4H-silicon carbide [P6$_{3}$mc, #186], point defect Ag$_{\mathrm{Si}}$, in its lowest form at each charge
functional: HSE06 hybrid DFT
remark: the spin is unsure; not checked against measurements
minimum principal component of the elastic dipole tensor, charge state -1, Fermi level at the valence band maximum (positive for expansion): 8.9 eV
middle principal elastic dipole moment at charge -1, Fermi level at VBM (sign convention: positive expands the crystal): 8.9 eV
elastic dipole tensor, max. principal value (q = -1, E$_{F}$ at VBM, > 0 for expansion): 22.0 eV

elementary step *SiH → *H + *Si on Mo(321)
functional: harmonic transition-state theory on r²SCAN+rVV10//rev-vdW-DF2
remark: the same calculation in rev-vdW-DF2 missed its lab check on barriers
base-10 logarithm of the forward reaction rate constant in s⁻¹ at 200 °C: 12.7
base-10 logarithm of the forward reaction rate constant in s⁻¹ at 300 °C: 12.8
base-10 logarithm of the forward reaction rate constant in s⁻¹ at 400 °C: 12.8
300 °C reverse rate constant per site at unit coverages, log10(k/s⁻¹): 6.4

aqueous-phase scission of the hafnium–oxygen bond in Hf(OH)$_{2}$F-OHf(OH)$_{3}$ (a molecular model for HfO$_{2}$) by H$_{2}$O$_{2}$ (whose oxygen–oxygen bond stays intact), 3 further explicit waters, etchant at 1 mol/L, a path on which the metal first binds the new group
functional: r²SCAN-D4/SMD//B3LYP-D4
remark: this method missed its lab check; no saddle was found, so a constrained structure stands in for it; includes the metal's uptake of water; the metal may hold too few waters; forms with a further bridge, which can be much lower, were left out
Gibbs free energy change at 25 °C from the separated reactants to transition state 1 (Hf-O bond-forming step): -50.0 kJ mol⁻¹

gas-phase reaction BaEt2 → BaEt + Et
functional: a collision-limit estimate on CCSD(T)//PBE0-D3(BJ)
remark: not checked against measurements
log10 of an upper bound on the high-pressure rate constant in s⁻¹ at 200 °C: -0.2
log10 of an upper bound on the high-pressure rate constant in s⁻¹ at 300 °C: 3.2
log10 of an upper bound on the high-pressure rate constant in s⁻¹ at 400 °C: 5.6